| crystal | system | method | remark | transition-state destabilization relative to the clean surface, both energies referenced to the gas (positive = less stable) [eV] |
|---|---|---|---|---|
| Rh(acac)(CO)<sub>2</sub>(a) → Rh(CH<sub>3</sub>C(O)CHC(CH<sub>2</sub>)O)(CO)<sub>2</sub>(a) + H(a) over Rh(211) with 11.2 nm⁻² of preadsorbed B | 1.78 nm² cell, acac: acetylacetonate | r2SCAN+rVV10//rev-vdW-DF2 | the same calculation in rev-vdW-DF2 missed its lab check on clean surfaces' barriers; the slab's lower magnetic state isn't used; it binds differently on the clean surface | 0.88 |